First-principles data

DD-r²SCAN run on 4H-SiC, Sc_Si-Sc_Si complex, Si_k–Si_k site pair, M(q = -1) = 1 μ_B, M(q = -2) = 0 μ_B (remark: the pair isn't bound at some charges; such values missed their lab check) finished: vertical emission energy if radiative (electron capture at charge -1) = 2.02 eV, vertical photoionization energy (electron release from charge -2) = 2.76 eV, vertical emission energy if radiative (hole capture at charge -2) = 0.75 eV, vertical photoionization energy (hole release from charge -1) = 1.49 eV
HISS run on baddeleyite-type HfO₂, Ca_Hf-Hᵢ complex, total magnetic moment 1 μB for q = -2 and 0 μB for q = -3, metastable configuration at q = -2 (remark: one charge is never the lowest (negative U); the pair isn't bound at some charges; such values missed their lab check) finished: vertical emission energy if radiative (electron capture at charge -2) = 0.65 eV, vertical photoionization energy (electron release from charge -3) = 4.87 eV
DD-r²SCAN run on zinc blende SiGe, Zn_Si defect, ordered alloy, total magnetic moment 2 μB for q = 0 and 1 μB for q = -1 (remark: the spin is unsure; depends on the cell's size; such values missed their lab check) finished: vertical emission energy if radiative (electron capture at charge 0) = 0.88 eV, vertical photoionization energy (electron release from charge -1) = 0.95 eV, vertical emission energy if radiative (hole capture at charge -1) = 0.15 eV, vertical photoionization energy (hole release from charge 0) = 0.22 eV
DD-r²SCAN run on C-type Y₂O₃, Oᵢ defect, total spin moment of 1 μB in the +1 charge state and 0 μB in the 0 charge state (remark: such values missed their lab check) finished: vertical emission energy if radiative (electron capture at charge +1) = 3.69 eV
r2SCAN meta-GGA run on rock salt MgO, Pd_Mg defect, total spin moment of 2 μB in the 0 charge state and 1 μB in the -1 charge state (remark: such energies were too low in their lab check) finished: vertical emission energy if radiative (electron capture at charge 0) = 0.70 eV, vertical photoionization energy (electron release from charge -1) = 3.29 eV, vertical emission energy if radiative (hole capture at charge -1) = 2.40 eV, vertical photoionization energy (hole release from charge 0) = 4.99 eV
HISS run on hexagonal GaN, Fe_Ga-V_Ga complex, total spin moment of 5 μB in the -1 charge state and 6 μB in the -2 charge state (remark: may be a broken-symmetry spin state; the spin is unsure; such values missed their lab check) finished: vertical emission energy if radiative (electron capture at charge -1) = 1.30 eV, vertical photoionization energy (electron release from charge -2) = 2.44 eV, vertical emission energy if radiative (hole capture at charge -2) = 1.62 eV, vertical photoionization energy (hole release from charge -1) = 2.76 eV
DD-r²SCAN run on diamond (C), Nᵢ defect, total spin moment of 1 μB in the 0 charge state and 0 μB in the -1 charge state (remark: such values missed their lab check) finished: vertical emission energy if radiative (electron capture at charge 0) = 1.25 eV, vertical photoionization energy (electron release from charge -1) = 1.38 eV, vertical emission energy if radiative (hole capture at charge -1) = 4.21 eV, vertical photoionization energy (hole release from charge 0) = 4.33 eV
r2SCAN meta-GGA run on wurtzite AlN in P63mc, Ir on Al's site, net spin 1 μB at charge +1 and 2 μB at charge 0 (remark: such energies were too low in their lab check) finished: vertical emission energy if radiative (electron capture at charge +1) = 2.38 eV, vertical photoionization energy (electron release from charge 0) = 3.71 eV, vertical emission energy if radiative (hole capture at charge 0) = 1.20 eV, vertical photoionization energy (hole release from charge +1) = 2.53 eV
HISS run on HfZrO₄ in Pc, Au_Hf defect, total spin moment of 1 μB in the 0 charge state and 0 μB in the -1 charge state (remark: the host also self-traps holes; such values missed their lab check) finished: vertical emission energy if radiative (hole capture at charge -1) = 0.70 eV, vertical photoionization energy (hole release from charge 0) = 3.19 eV
HISS run on beta-Si₃N₄ in P6₃/m, B_Si-C_N complex, N site with Si coordination number 3 and average bond distance 1.74 Å, supercell moment 1 μB for charge -1, 0 μB for charge -2, metastable atomic arrangement for charge -1 (remark: the pair isn't bound at some charges; such values missed their lab check) finished: vertical emission energy if radiative (electron capture at charge -1) = 2.07 eV, vertical photoionization energy (electron release from charge -2) = 3.75 eV, vertical emission energy if radiative (hole capture at charge -2) = 2.88 eV, vertical photoionization energy (hole release from charge -1) = 4.55 eV
r2SCAN meta-GGA run on diamond cubic Si, B_Si-N_Si complex, total spin moment of 0 μB in the 0 charge state and 1 μB in the -1 charge state (remark: such energies were too low in their lab check) finished: vertical emission energy if radiative (electron capture at charge 0) = 0.06 eV, vertical photoionization energy (electron release from charge -1) = 0.18 eV, vertical emission energy if radiative (hole capture at charge -1) = 0.60 eV, vertical photoionization energy (hole release from charge 0) = 0.71 eV
HSE06 hybrid DFT run on diamond-cubic Ge, N_Ge-Sn_Ge complex, total spin moment of 0 μB in the +1 charge state and 1 μB in the 0 charge state (remark: such energies were too low in their lab check) finished: vertical emission energy if radiative (electron capture at charge +1) = 0.41 eV, vertical photoionization energy (electron release from charge 0) = 0.47 eV, vertical emission energy if radiative (hole capture at charge 0) = 0.32 eV, vertical photoionization energy (hole release from charge +1) = 0.38 eV